DFT (r2SCAN) gives the point defect Ni_Co (site 2 of 2) in MnFeCo₂ [I-4m2] (doped with 6.25% nickel) a density of states within about 0.4 eV of the Fermi energy of 0.951 states/eV per atom, a spin polarization near EF of -47.55 %, a total magnetic moment per cell of 73.42 μ_B and a max. atomic spin moment ms of 3.252 μ_B. r2SCAN+rVV10 predicts that the point defect Ir_Rh⁰ in Ti₂Ir₃Rh₃ [P-6m2] (periodic cell with 24 atoms) has a density of states within about 0.4 eV of the Fermi energy of 0.745 states/eV per atom. DFT (LDA) gives Ba5Ag2Sn [Fmmm] a density of states within about 0.4 eV of the Fermi energy of 0.857 states/eV per atom. r2SCAN-L gives the point defect Hf_Y in YWO₄ [C2/c] (on 1 of 4 sublattice sites) a density of states within about 0.4 eV of the Fermi energy of 0.488 states/eV per atom. DFT (r2SCAN) predicts that HfZrMoZn [F-43m] has a density of states within about 0.4 eV of the Fermi energy of 0.746 states/eV per atom. r2SCAN+SOC predicts that the point defect V_Y⁰ (14-fold site) in Mg₃Y₄Ir [P4/mmm] (periodic cell with 32 atoms) has a density of states within about 0.4 eV of the Fermi energy of 0.777 states/eV per atom. LDA (VWN) gives VCo3 [Pm-3m] a density of states within about 0.4 eV of the Fermi energy of 1.019 states/eV per atom. DFT (r2SCAN) predicts that the point defect V_Cu⁰ in Cu₂SiSe₄ [I-42m] (periodic cell with 35 atoms) has a density of states within about 0.4 eV of the Fermi energy of 0.733 states/eV per atom.